Simulation summary

orthorhombic Ga$_2$LaNi$_2$ [Fddd, No. 70] by r2SCAN => unscreened plasma energy of free electrons 3.38 eV, least unscreened plasma energy over polarisations 2.90 eV, lowest plasmon 13.65 eV, plasmonic quality −ε1/ε2 at 633 nm 0.20, sunlight absorbed by an opaque piece 42 %, daylight through a 10 nm film 34 %
tetragonal Ag$_4$Au$_4$Cu [I4/mmm, No. 139] by r2SCAN => bulk modulus 130 GPa
orthorhombic Pd$_5$Pt$_6$Rh [Immm, No. 71] by r2SCAN => mean spins with what they induce (Rh) 1.19 μB
CaNi2As2 [I4/mmm] by r2SCAN => interband ε2 (0.5 eV) 34, interband ε2 (0.75 eV) 18, interband ε2 (1 eV) 11, interband ε2 (1.25 eV) 17, interband ε2 (1.5 eV) 16, interband ε2 (2 eV) 15
Pd8SnAs2 [C2/m] by r2SCAN => colour CIELAB (L*) 79, colour CIELAB (a*) 1, colour CIELAB (b*) 6, colour CIELAB (C*) 6
RbLiCeCl6 [P-31c, No. 163] by r2SCAN+rVV10 shifted to the HSE06 gap => refractive index at 589 nm (across c) 1.80, refractive index at 589 nm (along c) 1.76
DyFe2Ge2 [I4/mmm] by r2SCAN => net moment without 4f moments 5.28 μB per formula unit, magnetisation without 4f moments 0.74 T, spin polarisation at Fermi level percent without 4f moments -4
rhombohedral H$_4$La$_2$Po [R-3m, No. 166] by r2SCAN => distance to the next valence band 0.00 eV